Formula	Symmetry	Case	Theory	Remark	Result
reaction Ta(Cp)* + H* → Ta* + CpH* on Al-terminated Al3Ta(110)	-	-	harmonic transition-state theory on r²SCAN+rVV10//rev-vdW-DF2	the same calculation in rev-vdW-DF2 missed its lab check on barriers; only an estimate, as no saddle converged	log10 of the forward reaction rate per site in s⁻¹ at unit coverages and 200 °C -21.1; log10 of the forward reaction rate per site in s⁻¹ at unit coverages and 300 °C -14.9; log10 of the forward reaction rate per site in s⁻¹ at unit coverages and 400 °C -10.5; common logarithm of the rate constant of the back reaction in s⁻¹ per site, at 300 °C and unit coverages 9.3
the gas-phase dissociative electron attachment e⁻ + WCl2Br3 → WClBr3⁻ + Cl	-	-	PBE0-D3(BJ)//ωB97X-D3(BJ)	not checked against measurements	0 K thermochemical threshold energy 0.49 eV
cubic Y2O3	Ia-3	vacancy of O next to a vacancy of O, charge +1, spin 1/2, about C2 symmetry	DD-PBE0 on HSE06 geometries	-	net unpaired spin on all oxygen atoms combined 0.17 electrons; net unpaired spin on all yttrium atoms combined 0.83 electrons
β-Si3N4(0001) with 6.0 NH2 and 6.0 NH per nm²	-	F atom (bonded to Si; F-Si 1.65 Å; one of 2 alike) of intact adsorbed SiF4, coverage 0.67 per nm²	r²SCAN ΔSCF on r²SCAN+rVV10 geometries	not checked against measurements	E_B(F 1s) − E_B(F 1s, F bonded to Si in SiF4 gas) -5.04 eV; initial-state F 1s chemical shift referenced to Si-bonded F in the free SiF4 molecule -3.34 eV; screening contribution to the F 1s binding energy shift with respect to F bound to Si in gaseous SiF4 -1.70 eV
HfF4 (100)	-	reaction Hf* + 4 F* + 2 Al(CH3)3(g) → Hf vacancy + HfF2(CH3)2(g) + 2 AlF(CH3)2(g) at a top Hf atom (originally bonded to 6 F), periodic surface cell, 1.52 nm² in area	RPBE//r²SCAN+rVV10	r2SCAN+rVV10 missed its lab check on which materials etch	ΔE_rxn per atom removed (overall reaction) 1.23 eV
4H-SiC(11-20)/SiO2 interface structure	-	Si atom (bonded to 3 C at 1.75 to 1.82 Å; 0.0 Å from the defect's centre; 1.1 Å into the 4H-SiC from the interface) at a Si dangling bond (backed by three C) (charge +1; 1.1 Å into the 4H-SiC from the interface) in a stack	HSE06 ΔSCF	atoms' shifts narrowly missed their lab check; one small model of the interface; the frozen core made Si's shifts 12% too large in test molecules	Si 2p CLS vs. the mean BE inside defect-free 4H-SiC 1.24 eV
Hf0.5Zr0.5O2 in the tetragonal P42/nmc phase with 6.25% aluminum and 6.25% tantalum substitution on the cation sublattice	-	zero stress, one Hf14Zr14Al2Ta2O64 special quasirandom structure (SQS)	hybrid DFT (HSE06)	the same calculation in r2SCAN+rVV10 missed its lab check; the tetragonal cell is distorted, and is tetragonal only on average; functionals disagree widely	orientationally averaged static dielectric constant, clamped cell 23.0; smallest principal static relative permittivity, strain-clamped 16.6; intermediate principal component of the static permittivity tensor (clamped) 25.3; highest principal component of the static clamped-strain permittivity 26.9
Mo(110) with half a monolayer of O adsorbed at three-fold hollows in a (2×1) pattern	-	O atom (bonded to C, and to Mo of the surface) of intact adsorbed CO2, coverage 0.89 × 10¹⁴ cm⁻²	r²SCAN ΔSCF on r²SCAN+rVV10 geometries	-	O 1s BE (vs. E_F, one-point calibration to experiment) 530.51 eV
the gas-phase reaction CF2CO → CF2 + CO	-	-	ωB97M-V//PBE0-D3(BJ)	not checked against measurements	Δ_rH(298 K) 2.5 kJ/mol
Ti(HBr)(NH)Br adsorbed on TiN(100) exposing both N and Ti atoms	-	-	optB88-vdW//rev-vdW-DF2	the same calculation in rev-vdW-DF2 missed its lab check	energy of formation from Ti(s), HBr(g), NH3(g) and H2(g) -3.28 eV
amorphous Si2N2O surface model with NH2, OH and NH groups at respective areal densities of 1.7, 3.4 and 3.4 nm⁻²	-	reaction O-H* + Ge2H6 → O-GeH2(GeH3)* + H2, cell footprint 1.18 nm², gas pressure set to 10 Pa	transition-state theory on r²SCAN+rVV10	this method missed its lab check on sticking probabilities; its edge-sharing tetrahedra may be unusually reactive; one patch of a glass that a learned potential made; the slab has a lower form; with estimated vibrations	base-10 logarithm of the per-site net rate in s⁻¹ at 150 °C, assuming no competing reactions -15.9; base-10 logarithm of the per-site net rate in s⁻¹ at 250 °C, assuming no competing reactions -13.0; base-10 logarithm of the per-site net rate in s⁻¹ at 350 °C, assuming no competing reactions -11.0; base-10 logarithm of the per-site net rate in s⁻¹ at 450 °C, assuming no competing reactions -9.5
hydroxylated α-Al2O3(0001) surface (15.3 bridging OH nm⁻²)	-	reaction O-H* + O-SiH2(NHtBu)* → (O)2SiH2* + tBuNH2 (later ligand exchange; following O-H* + SiH2(NHtBu)2 → O-SiH2(NHtBu)* + tBuNH2; the grafted Si is bonded to one O of the surface), slab model with a 1.37 nm² lateral cell	rev-vdW-DF2//r²SCAN+rVV10	not checked against measurements; the by-product is still bonded	surface reaction energy excluding product desorption 0.46 eV